Computed values

HSE06 on r2SCAN+rVV10 geometries predicts that a free-standing (001) film of 5 cation layers cut from tetragonal (P42/nmc) ZrO2 (indexed on a 3.6 × 3.6 × 5.2 Å cell, bare) (remark: not checked against measurements; the k-mesh can miss a band edge) has an ionisation energy (mean of both faces) of 8.32 eV, an electron affinity averaged over both surfaces of 3.31 eV and a calculated Eg (counting any surface states) of 5.02 eV. one-shot HSE06 on r2SCAN+rVV10 orbitals and geometries predicts that a slab model of the monoclinic HfO2 (-111) surface (P21/c, free-standing, 5 cation layers) (with 3 H2O taken up on each face per 44 Å² cell) (remark: not checked against measurements; sensitive to the arrangement of H; the k-mesh can miss a band edge) has an ionisation energy (mean of both faces) of 6.84 eV, an electron affinity averaged over both surfaces of 1.04 eV and a calculated Eg (counting any surface states) of 5.80 eV.